DFT results

crystal & symmetry & system & theory & remark & surface energy γ [J/m²] \\
\hline
tetragonal Zr$_3$Au$_2$In & P4/mmm, #123 & (101) slab, 12.0 Å slab & PET-OMAD-S (machine-learned potential) & - & 1.6 \\
In2AlN2P & Imm2 & (010) surface, 7.5 Å film & PBEsol & - & 0.5 \\
orthorhombic TiCoP & Pnma, #62 & (010) slab, 7.0 Å slab & HSE06 & doubtful: it includes the strain energy of another functional's geometry & 2.9 \\
Hf2FeCu & P4/mmm & (110) surface, 4.4 Å film & HSE06 & doubtful: it includes the strain energy of another functional's geometry & 1.8 \\
BaCaZn & P4/nmm & (101) surface, 11.1 Å film & PBEsol & - & 0.6 \\
trigonal RhCu$_3$Al$_6$ & P3m1, #156 & (11$\bar{2}$0) slab, 6.2 Å slab & r2SCAN & - & 1.4 \\
tetragonal YRuSn$_3$ & I4mm, #107 & (100) slab, 9.3 Å slab & r²SCAN+SOC & doubtful: it includes the strain energy of another functional's geometry & 0.7 \\
trigonal Fe$_3$Co$_5$ & P3m1, #156 & (11$\bar{2}$0) slab, 6.1 Å slab & MEAM (force field) & - & 2.2 \\